Crystal; Symmetry; Functional; ΔHf [eV/atom]
SnZr8Fe8Ca12Si3O48; I-4, #82; r²SCAN+U; -3.06
NbHfC2; R3m, #160; r²SCAN; -0.62
Sc2IrO6; P42/mnm; r²SCAN; -2.43
CuPt-ordered Ga0.5Al0.5As; R3m, #160; r²SCAN; -0.54
CePt3B; P4mm; r²SCAN; -0.97
Fe7Ba7F34; C2/m, #12; r²SCAN; -3.34
AlY4Se2; I4/mmm, #139; r²SCAN; -1.22
Fe3Co6NiGa2; P-3m1; r²SCAN; -0.17
AuLa4Ge3; Pmm2, #25; r²SCAN; -0.91
Ti7Mg16GeO32; C2, #5; r²SCANh; -3.11
Y6O; R-3, #148; r²SCAN; -0.87
Cu3PSe3S; Cm; r²SCAN; -0.24